Simulation summary

| Crystal | Space group | Method | Remark | Excess enthalpy over a mechanical mixture of Pnma SnS and Pnma SnSe [meV atom⁻¹] |
|---|---|---|---|---|
| Sn8Se7S | Cm | r2SCAN | doubtful: it includes the strain energy of another functional's geometry | 1.548 |